We ran HSE06 on tetragonal (P42/nmc) ZrO2 with La on 12.5% of the cation sites and compensating vacancies on 3.12% of the O sites, with the dopants clustered on neighbouring sites (Zr$_{28}$La$_4$O$_{62}$ supercell, cell shape and volume relaxed to zero stress) (remark: not checked against measurements; the tetragonal cell is distorted, and is tetragonal only on average) and found that its average high-frequency dielectric constant ε$_∞$ is 4.59. When t-phase (P42/nmc) ZrO$_2$ with La and Si dopants on 6.25% and 3.12% of the cation sites and compensating vacancies on 1.56% of the O sublattice (no applied stress, one SQS realization with cell contents Zr$_{29}$La$_2$SiO$_{63}$) is calculated with LDA (remark: not checked against measurements), the average high-frequency dielectric constant ε$_∞$ is 5.45. We ran LDA on tetragonal (P42/nmc) ZrO2 with Mo on 6.25% of the cation sites and compensating vacancies on 3.12% of the cation sites (stress-free, one quasi-random Zr29Mo2O64 cell) (remark: not checked against measurements) and found that its average high-frequency dielectric constant ε$_∞$ is 5.69. We ran r2SCAN+rVV10 on tetragonal (P42/nmc) ZrO2 with Sc on 12.5% of the cation sites and F on 6.25% of the anion sites (stress-free, one quasi-random Zr28Sc4O60F4 cell) (remark: not checked against measurements) and found that its average high-frequency dielectric constant ε$_∞$ is 4.90. We ran HSE06 on polar orthorhombic (Pca21) ZrO2 with Al on 3.12% of the cation sites, Ga on 3.12% of the cation sites and compensating vacancies on 1.56% of the O sites (stress-free, one quasi-random Zr30AlGaO63 cell) (remark: not checked against measurements) and found that its average high-frequency dielectric constant ε$_∞$ is 4.60. When monoclinic (P21/c) Hf0.5Zr0.5O2 with Al on 12.5% of the cation sites and F on 6.25% of the anion sites (stress-free, one quasi-random Hf14Zr14Al4O60F4 cell) is calculated with HSE06 (remark: not checked against measurements), the average high-frequency dielectric constant ε$_∞$ is 4.14. When Nd-doped tetragonal (P42/nmc) ZrO$_2$ with Nd on 6.25% of cation sites and compensating vacancies on 1.56% of O sites (no applied stress, one SQS realization with cell contents Zr$_{30}$Nd$_2$O$_{63}$) is calculated with LDA (remark: not checked against measurements; the cell is held, and may deform if free), the average high-frequency dielectric constant ε$_∞$ is 5.53. When polar orthorhombic (Pca21) ZrO2 with Cr on 6.25% of the cation sites and compensating vacancies on 1.56% of the O sites (stress-free, one quasi-random Zr30Cr2O63 cell) is calculated with HSE06 (remark: not checked against measurements), the average high-frequency dielectric constant ε$_∞$ is 4.68. When t-phase Hf$_{0.5}$Zr$_{0.5}$O$_2$ (space group P42/nmc) (epitaxially strained to the (111) plane of the polar phase at 0% biaxial strain, in its own lowest-energy orientation, single Hf$_{16}$Zr$_{16}$O$_{64}$ SQS) is calculated with r2SCAN+rVV10 (remark: not checked against measurements), the average high-frequency dielectric constant ε$_∞$ is 4.93. We ran HSE06 on t-phase (P42/nmc) Hf$_{0.5}$Zr$_{0.5}$O$_2$ with Y and Ce dopants on 12.5% and 6.25% of the cation sites and compensating vacancies on 3.12% of the O sublattice (no applied stress, one SQS realization with cell contents Hf$_{13}$Zr$_{13}$Y$_4$Ce$_2$O$_{62}$) (remark: not checked against measurements; the tetragonal cell is distorted, and is tetragonal only on average; nearer to cubic than to tetragonal) and found that its average high-frequency dielectric constant ε$_∞$ is 4.53. We ran r2SCAN on t-phase ZrO$_2$ (space group P42/nmc) (coherent with the (111) plane of the polar phase at 0% biaxial strain, in its own most stable orientation) (remark: not checked against measurements) and found that its average high-frequency dielectric constant ε$_∞$ is 5.07. When vacancy-compensated La-doped Pca2₁ Hf$_{0.75}$Zr$_{0.25}$O$_2$, La on 6.25% of cation sites and vacancies on 1.56% of O sites (no applied stress, one SQS realization with cell contents Hf$_{23}$Zr$_7$La$_2$O$_{63}$) is calculated with r2SCAN (remark: not checked against measurements), the average high-frequency dielectric constant ε$_∞$ is 4.75. We ran r2SCAN+rVV10 on t-phase (P42/nmc) Hf$_{0.5}$Zr$_{0.5}$O$_2$ with Y and Ga dopants on 6.25% and 6.25% of the cation sites and compensating vacancies on 3.12% of the O sublattice (no applied stress, one SQS realization with cell contents Hf$_{14}$Zr$_{14}$Y$_2$Ga$_2$O$_{62}$) (remark: not checked against measurements; the tetragonal cell is distorted, and is tetragonal only on average; the cell is held, and may deform if free) and found that its average high-frequency dielectric constant ε$_∞$ is 4.78. When ZrO$_2$ in the monoclinic P21/c phase with cation-site fractions of 6.25% La and 6.25% Gd and a compensating O-site vacancy fraction of 3.12% (no applied stress, one SQS realization with cell contents Zr$_{28}$La$_2$Gd$_2$O$_{62}$) is calculated with r2SCAN+rVV10 (remark: not checked against measurements), the average high-frequency dielectric constant ε$_∞$ is 4.78. When HfO$_2$ with the monoclinic P21/c structure, In acceptors on 6.25% of the cation sublattice, O-site vacancies (1.56%) providing charge compensation (no applied stress, one SQS realization with cell contents Hf$_{30}$In$_2$O$_{63}$) is calculated with r2SCAN (remark: not checked against measurements), the average high-frequency dielectric constant ε$_∞$ is 4.51. We ran r2SCAN on vacancy-compensated Ga-doped Pca2₁ Hf$_{0.5}$Zr$_{0.5}$O$_2$, Ga on 12.5% of cation sites and vacancies on 3.12% of O sites (no applied stress, one SQS realization with cell contents Hf$_{14}$Zr$_{14}$Ga$_4$O$_{62}$) (remark: not checked against measurements; the polar phase is strongly distorted) and found that its average high-frequency dielectric constant ε$_∞$ is 4.70.